First-principles data

| Crystal | Space group | Case | Theory | Calculated band gap [eV] |
|---|---|---|---|---|
| BaLaSb | I4/mmm | - | WC | 0.00 |
| HfIn₂ | - | film, in (010) orientation,, around 14 angstroms thick, outermost indium swapped out for cadmium | HSE06 | 0.00 |
| Pb3S2Br2 | C2/m | (001) surface, 7.6 Å film | sX-LDA | 2.06 |
| PdAu₄Ag₄(001) | I4/mmm | film 8.0 angstroms in thickness | HSE06 | 0.00 |